Simulation summary

r2SCAN run on Ni3InC (R-3m), N substituting for C, 1 in 7 finished: lattice parameter along the a axis = 5.429 Å, lattice constant c = 6.644 Å, average bond length at the dopant site (6 nearest neighbors) = 1.926 Å, volume change per atom = 0.036 %
vdW-DF-C09 run on BaSrMgSi2O7 (P21) finished: calculated bandgap energy = 4.55 eV